Q: What does r²SCAN give for Mn2GeO4 (I-42d)?
A: The largest altermagnetic band splitting is 0.14 eV, the avg. altermagnetic splitting ΔE$_{avg}$ is 0.023 eV and the energy gain of the most stable altermagnetic configuration over the lowest non-altermagnetic one is 18.1 meV per magnetic atom.

Task: estimate the r²SCAN+U result for NiCo3F12 (C2/c).
Answer: largest altermagnetic band splitting 0.18 eV, avg. altermagnetic splitting ΔE$_{avg}$ 0.020 eV and energy gain of the most stable altermagnetic configuration over the lowest non-altermagnetic one 10.6 meV per magnetic atom

Task: estimate the r²SCAN+U result for monoclinic NiFeHTeO$_6$ (P2$_1$, monoclinic).
Answer: largest altermagnetic band splitting 0.30 eV, avg. altermagnetic splitting ΔE$_{avg}$ 0.063 eV and energy gain of the most stable altermagnetic configuration over the lowest non-altermagnetic one 4.9 meV per magnetic atom

Task: estimate the r²SCAN+U result for monoclinic LiNi$_2$O(PO$_4$) (Cc, monoclinic).
Answer: largest altermagnetic band splitting 0.44 eV, avg. altermagnetic splitting ΔE$_{avg}$ 0.081 eV and energy gain of the most stable altermagnetic configuration over the lowest non-altermagnetic one 0.1 meV per magnetic atom

Task: estimate the r²SCAN result for Ba4Sm4Zn2Ni2Mn2Fe2O21 (P-4m2).
Answer: largest altermagnetic band splitting 0.54 eV, avg. altermagnetic splitting ΔE$_{avg}$ 0.086 eV and energy gain of the most stable altermagnetic configuration over the lowest non-altermagnetic one 4.6 meV per magnetic atom

Q: What does r²SCAN+U give for Co2V2O7 (Fdd2)?
A: The largest altermagnetic band splitting is 0.29 eV, the avg. altermagnetic splitting ΔE$_{avg}$ is 0.044 eV and the energy gain of the most stable altermagnetic configuration over the lowest non-altermagnetic one is 0.2 meV per magnetic atom.

Q: What does r²SCAN+U give for Ag2MoO5 (I41/a)?
A: The largest altermagnetic band splitting is 0.49 eV, the avg. altermagnetic splitting ΔE$_{avg}$ is 0.128 eV and the energy gain of the most stable altermagnetic configuration over the lowest non-altermagnetic one is 1.4 meV per magnetic atom.

Task: estimate the r²SCAN+U result for tetragonal Fe$_2$O(PO$_4$) (P4$_1$22, tetragonal).
Answer: largest altermagnetic band splitting 0.62 eV, avg. altermagnetic splitting ΔE$_{avg}$ 0.219 eV and energy gain of the most stable altermagnetic configuration over the lowest non-altermagnetic one 26.0 meV per magnetic atom

Task: estimate the r²SCAN+U result for tetragonal SrCu$_2$(BO$_3$)$_2$ (I$\bar{4}$2m, tetragonal).
Answer: largest altermagnetic band splitting 0.18 eV, avg. altermagnetic splitting ΔE$_{avg}$ 0.044 eV and energy gain of the most stable altermagnetic configuration over the lowest non-altermagnetic one 0.2 meV per magnetic atom

Task: estimate the r²SCAN+U result for Co2VO5 (C2/c).
Answer: largest altermagnetic band splitting 0.39 eV, avg. altermagnetic splitting ΔE$_{avg}$ 0.104 eV and energy gain of the most stable altermagnetic configuration over the lowest non-altermagnetic one 13.8 meV per magnetic atom

Task: estimate the r²SCAN+U result for V3Tc2O10 (P42/mnm).
Answer: largest altermagnetic band splitting 0.38 eV, avg. altermagnetic splitting ΔE$_{avg}$ 0.069 eV and energy gain of the most stable altermagnetic configuration over the lowest non-altermagnetic one 4.5 meV per magnetic atom

Q: What does r²SCAN+U give for monoclinic LiMnO$_2$ (C2/c, monoclinic)?
A: The largest altermagnetic band splitting is 0.35 eV, the avg. altermagnetic splitting ΔE$_{avg}$ is 0.138 eV and the energy gain of the most stable altermagnetic configuration over the lowest non-altermagnetic one is 0.0 meV per magnetic atom.